| Formula | Symmetry | Method | Remark | Result |
|---|---|---|---|---|
| As3Se4 | C2/m | r2SCAN+rVV10 | - | E_form 0.0 eV per atom |
| Ag2GaAlS4 | I-4 | r2SCAN+rVV10 | - | density 4.34 g/cc; energy relative to the most stable decomposition products 1 meV atom⁻¹; E_coh 3.94 eV per atom |
| K2SrP4O12 | I-4 | DFT (r2SCAN) | without LO-TO splitting | top zone-centre optical mode 1272 cm-1 |
| CuGaGeTe4(100) slab | I-4 | DFT (r2SCAN) | - | valence band maximum below the vacuum level 4.7 eV |
| Ca4Nb25O40 | P2/m | DFT (r2SCAN) | - | net magnetization 0.0 μ_B/atom |
| Rb2InGe4As7 | Cm | r2SCAN+rVV10 | - | calculated band gap 0.0 eV |
| K4Fe2O5 | P21/c | DFT (r2SCAN) | - | E_form -1.6 eV per atom |
| Li2MgGeO4 (lithium magnesium germanate) | Pmn21 | DFT (r2SCAN) | - | density 3.37 g/cc; energy relative to the most stable decomposition products -7 meV atom⁻¹; E_coh 4.85 eV per atom |
| Na3NdBr6 | R3 | the Bethe-Salpeter equation (on r2SCAN's bands, from G0W0's gap) | 4f levels left out | calculated optical gap (first bright exciton, based on the G₀W₀ band gap) 5.91 eV |
| Cu8Fe2O5(PO4)4 | C2 | r2SCAN+U | - | highest magnetic moment on any atom 4.01 Bohr magnetons; magnetization 0.00 T; energy of the lowest non-ferromagnetic order relative to the ferromagnetic state -38 meV per magnetic atom |
| TbCuTe2 | P3m1 | r2SCANh | - | E_form -1.1 eV per atom |
| LiAg2AsSe4 | I-42m | r2SCAN+rVV10 | - | density 5.04 g/cc; E_coh 3.04 eV per atom |